DFT results

Calculations on CaAgBi (space group P6₃/mmc) (r2SCAN-relaxed structure) with r2SCAN + spin-orbit coupling + Boltzmann transport with a constant relaxation time (remark: the same calculation in r2SCAN missed its lab check on Hall coefficients for a constant mean free path; without dispersion, so weakly bound layers or chains may lie too far apart; its Fermi surface is small, so slight doping could change this greatly; the mean Hall coefficient's sign depends on the scattering that is assumed; so anisotropic that a polycrystal's value can lie far from the mean) yield a weak-field ordinary Hall coefficient at 295 K with the magnetic field along the a axis of 14.1 ×10⁻¹⁰ m³/C, a low-field ordinary Hall coefficient R_H at 295 K for B ∥ c of 15.5 ×10⁻¹⁰ m³/C and an orientationally averaged weak-field ordinary Hall coefficient at 295 K of 14.6 ×10⁻¹⁰ m³/C.

With LAK on r2SCAN geometries, we obtain for a Zn atom (neighbours O at 1.95, 1.97, 1.98 and 2.03 Å; H at 1.74 Å; nearest metal Zn at 2.92 Å; 1.74 Å from the defect) at interstitial H (charge 0; as H on metal; nearest metals Zn at 1.7 Å, Zn at 1.8 Å, In at 3.0 Å, In at 3.1 Å and Zn at 3.2 Å) in non-crystalline In-Zn oxide of metal composition In:Zn = 1:1 (remark: a learned potential made the glass; the structure isn't a minimum in HSE06; the isotropic part lacks core polarization; this form is never the stable one in HSE06) a zinc-67 isotropic hyperfine constant of -57.1 MHz, a smallest-magnitude ⁶⁷Zn A-tensor principal component of -40.4 MHz, a ⁶⁷Zn hyperfine principal value (intermediate in magnitude) of -55.0 MHz and a largest-magnitude principal component of the zinc-67 hyperfine interaction of -75.9 MHz.

Calculations on Si-terminated HfSi(210) (unit cell with b < c < a) with an adsorbed layer of CH₃O (periodic surface cell of 1.07 square nanometres) with r2SCAN+rVV10//rev-vdW-DF2 (remark: not checked against measurements; the surface itself rearranges; at best metastable in rev-vdW-DF2) yield an E_f/adsorbate (mean) at 10.3 per nm², gas references CH₄, H₂O and H₂ of 0.27 eV.

With LAK, we obtain for SrAl2Si2 (space group P-3m1) (r2SCAN structure) (remark: its Fermi surface is small, so slight doping could change this greatly) a specific Sharvin conductance, (0001) plane of 0.00456 ×10¹⁵ S/m², a specific Sharvin conductance, (10-10) plane of 0.00824 ×10¹⁵ S/m², a specific Sharvin conductance, (11-20) plane of 0.00833 ×10¹⁵ S/m² and a specific Sharvin conductance, (10-11) plane of 0.00775 ×10¹⁵ S/m².

With rev-vdW-DF2//r2SCAN+rVV10, we obtain for H2 adsorbed on a full inhibitor layer of butylphosphonic acid (bound by BuPO3H2 + OH* → PC4H10O3* + H2O; 3.3 per nm²) on amorphous HfO₂ surface bearing 6.7 OH groups per nm² (1.19 nm² periodic slab model) (remark: r2SCAN+rVV10 missed its lab check on layers' densities and losses; one patch of a glass that a learned potential made) an adsorption energy of the intact molecule, negative when bound of -0.02 eV.

With r2SCAN+rVV10, we obtain for one CH₄ molecule on free-standing graphene with a 10-atom vacancy cluster (two fused rings) edged by 8 C-H groups (one H per rim carbon) (at the penetration transition state) (remark: within the noise) a harmonic wavenumber of guest mode 13 in descending order of frequency (sheet held fixed) of 92 1/cm and a harmonic wavenumber of the guest with the sheet held still (14th highest mode, negative if imaginary) of -27 cm-1.

Calculations on the point defect Co_Si in B20 CoSi (space group P2₁3) with PBEsol (remark: not checked against measurements) yield a lowest eigenvalue of the elastic dipole tensor (positive for lattice expansion) of -0.1 eV, an intermediate principal elastic dipole component (sign convention: positive = expansive) of -0.1 eV and a highest principal component of the elastic dipole tensor, P_max (positive for expansion of the host) of 5.3 eV.

Calculations on the initial uptake of MoO2Cl2 after the inhibitor 3-hexyne (100 Pa; a full layer wherever it stays) on bare TiN(100) vs. a-HfO₂, σ(OH) = 6.7 nm⁻² (at 10 Pa precursor) with transition-state theory on optB88-vdW//r2SCAN+rVV10 (no better than guessing on published processes) (remark: r2SCAN+rVV10 missed its lab check on sticking probabilities; first steps on ideal surfaces, not a film's selectivity; one patch of a glass that a learned potential made; this approach missed its lab check on selectivity; uptake on TiN(100) is rough) yield a lg of the uptake rate on TiN(100) relative to that on HfO₂, at 250 °C of 0.0 and a lg of the uptake rate on TiN(100) relative to that on HfO₂, at 400 °C of 0.0.